Calculated properties

According to DFT (PBEsol), a Mg-for-Ti substitution in tetragonal lead titanium oxide [P4mm] (1 in 8) has a substitution energy E_sub of 5.22 eV. At the PET-OMat-S (machine-learned potential) level, an Au-for-In substitution in wurtzite indium(III) arsenide (1 in 18) shows a substitution energy E_sub of 1.39 eV. According to r2SCAN+rVV10, a Mg-for-Pt substitution (next to 3 Pt and 3 Te) in Pt₂Te₃ [C2/m] (1 in 12) has a substitution energy E_sub of 0.42 eV. According to PET-OMAD-S (machine-learned potential), a Zr-for-Hf substitution in hafnium tritelluride (HfTe₃) [P2₁/m] (1 in 8) (remark: doubtful: it includes the strain energy of another functional's geometry) has a substitution energy E_sub of -0.36 eV. According to rMS-RPBEl, Se substituting for Cl (site 1 of 2) in Cs2NbOCl5 [I4mm] (1 in 20) (remark: doubtful: it includes the strain energy of another functional's geometry) has a substitution energy E_sub of 2.78 eV. According to SCAN, a Pb-for-Si substitution in hexagonal molybdenum disilicide (1 in 18) (remark: doubtful: it includes the strain energy of another functional's geometry) has a substitution energy E_sub of 3.64 eV. At the HSE06 hybrid DFT level, an As-for-S substitution (next to 1 Hf, 1 Sn and 1 Zr) in HfZrSn₂S₈ [C2/m] (1 in 32) shows a substitution energy E_sub of 2.52 eV. According to DFT (PBEsol), an I-for-Te substitution in Sc₆CuTe₂ [P-62m] (1 in 6) has a substitution energy E_sub of 0.92 eV. According to DFT (PBEsol), Sc substituting for Y (next to 12 Cu, 1 Ga and 3 Y) in Y3Cu8Ga [Cm] (1 in 9) has a substitution energy E_sub of -0.03 eV. According to HSE06 hybrid DFT, a Pb-for-Ti substitution in Ti₆Al₂O [Fm-3m] (1 in 24) (remark: doubtful: it includes the strain energy of another functional's geometry) has a substitution energy E_sub of 3.12 eV. According to r2SCAN meta-GGA, a Te-for-Cl substitution in strontium copper oxychloride (Sr₂CuO₂Cl₂) [I4/mmm] (1 in 10) has a substitution energy E_sub of 3.88 eV. According to HSE06 hybrid DFT, Cd substituting for Zn in SrPt2ZnIn [I-4m2] (1 in 5) has a substitution energy E_sub of 0.20 eV. At the rev-vdW-DF2 level, a Na-for-Pb substitution (site 4 of 4) in Pb₇STe₆ [P-1] (1 in 14) (remark: doubtful: it includes the strain energy of another functional's geometry) shows a substitution energy E_sub of -0.28 eV. According to DFT-LDA, a Se-for-Ag substitution in silver zinc tin sulfide (Ag₂ZnSnS₄) [I-42m] (1 in 10) (remark: doubtful: it includes the strain energy of another functional's geometry) has a substitution energy E_sub of 1.96 eV. According to r2SCAN meta-GGA, B substituting for N in Co3CuN [Pm-3m] (1 in 8) has a substitution energy E_sub of 1.03 eV. At the SCAN+rVV10 level, a Si-for-Ge substitution (site 2 of 3) in Y₂AgNi₃Ge₄ [C222] (1 in 12) (remark: doubtful: it includes the strain energy of another functional's geometry) shows a substitution energy E_sub of -0.23 eV. At the rev-vdW-DF2 level, a S-for-P substitution in B₂NP [Pmc2₁] (1 in 16) (remark: doubtful: it includes the strain energy of another functional's geometry) shows a substitution energy E_sub of 1.42 eV. According to HSE06 hybrid DFT, a Sn-for-Al substitution (site 2 of 3) in Sr₂AuAg₃Al₄ [C222] (1 in 12) has a substitution energy E_sub of -0.33 eV. According to DFT (PBEsol), an Al-for-Au substitution in Au₃Cu [Pm-3m] (1 in 24) has a substitution energy E_sub of -0.98 eV. According to PET-OMat-S (machine-learned potential), a Bi-for-Ta substitution in TaMoS₄ [R3m] (1 in 4) (remark: doubtful: it includes the strain energy of another functional's geometry) has a substitution energy E_sub of 5.46 eV. According to DFT-LDA, a Te-for-S substitution in CdHg₂S₂Se [Cmc2₁] (1 in 12) (remark: doubtful: it includes the strain energy of another functional's geometry) has a substitution energy E_sub of 0.53 eV. At the DFT (PBEsol) level, a Sb-for-Bi substitution in Sc₄BiSe₂ [P2₁/m] (1 in 4) shows a substitution energy E_sub of -0.57 eV. According to HSE06 hybrid DFT, Mo substituting for Ru in B2 RuAl [Pm-3m] (1 in 16) has a substitution energy E_sub of 0.78 eV. At the DFT (PBEsol) level, a Cd-for-vanadium substitution in Mg₂VO₄ [Fd-3m] (1 in 4) (remark: doubtful) shows a substitution energy E_sub of 2.98 eV.